AgZn2GaSe4 in Pm, Cd-on-Ga substitution, on 1 of 4 sublattice sites | r2SCAN | lattice constant a: 6.762 Å | lattice constant b: 4.005 Å | lattice constant c: 7.144 Å | mean distance from the doped site to its 4 nearest neighbours: 2.657 Å | change in volume per atom: 0.852 %
scheelite-type hafnium germanate, Mn-on-Hf substitution, on 1 of 4 sublattice sites | r2SCAN | lattice constant a: 4.803 Å | lattice constant c: 10.60 Å | mean distance from the doped site to its 8 nearest neighbours: 2.178 Å | change in volume per atom: -1.340 %
NaH2S2O4 in C2, Se substituting for O (site 3 of 4), 12.5% Se | HSE06 | lattice constant a: 16.41 Å | lattice constant b: 6.677 Å | lattice constant c: 5.845 Å | mean distance from the doped site to its nearest neighbour: 2.104 Å | change in volume per atom: 15.31 %
Ta3Ga2N in P4132, P-on-N substitution, dopant: P, 25% | r2SCAN | lattice constant a: 7.087 Å | mean distance from the doped site to its 6 nearest neighbours: 2.389 Å | change in volume per atom: 4.673 %
Y6AsSe5 in C2/m | r2SCAN | lattice constant a: 7.071 Å | lattice constant b: 12.24 Å | lattice constant c: 7.077 Å
GaSi3C3N in Pm, Zn substituting for Ga, 1 in 4 | r2SCAN | lattice constant a: 5.068 Å | lattice constant b: 3.099 Å | lattice constant c: 5.375 Å | mean distance from the doped site to its 4 nearest neighbours: 2.052 Å | change in volume per atom: 0.340 %
BaLa2RuO6 in R-3, Lu substituting for La, 1 in 8 | PBEsol | lattice constant a: 6.206 Å | lattice constant c: 13.79 Å | mean distance from the doped site to its 6 nearest neighbours: 2.253 Å | change in volume per atom: -1.396 %
Y2ScAs2 in P4/mbm, Sb substituting for As, 1 in 12 | r2SCAN | lattice constant a: 7.587 Å | lattice constant c: 4.009 Å | mean distance from the doped site to its 9 nearest neighbours: 3.073 Å | change in volume per atom: 1.488 %
IrCoGa2 in Fm-3m, Fe substituting for Ir, 1 in 8 | PBEsol | lattice constant a: 5.866 Å | mean distance from the doped site to its 8 nearest neighbours: 2.460 Å | change in volume per atom: -1.271 %
ScZn2Ga in P4/mmm | r2SCAN | lattice constant a: 4.003 Å | lattice constant c: 4.102 Å
Nb7Ru in I4/mmm | r2SCAN | lattice constant a: 4.603 Å | lattice constant c: 13.08 Å | density: 9.005 g/cm³ | mean distance to the nearest neighbour: 2.807 Å | shortest distance between two atoms: 2.802 Å
YNi4Cu8 in C2/m | r2SCAN | lattice constant a: 9.526 Å | lattice constant b: 8.261 Å | lattice constant c: 4.745 Å